First-principles data

Calculations on ferroelastic lead phosphate with r2SCAN+rVV10 yield a specific heat at constant volume at 298 K of 0.289 J g⁻¹ K⁻¹.
With r2SCAN+rVV10, we obtain for C4H14F5N2Sc (Ibam) a specific heat at constant volume at 298 K of 1.14 J g⁻¹ K⁻¹.
With r2SCAN+U, we obtain for CuMn2(PO4)2 (No. 2) a specific heat at constant volume at 298 K of 0.606 J g⁻¹ K⁻¹.
With r2SCAN+U, we obtain for BaV10O15 (Cmce) a specific heat at constant volume at 298 K of 0.551 J g⁻¹ K⁻¹.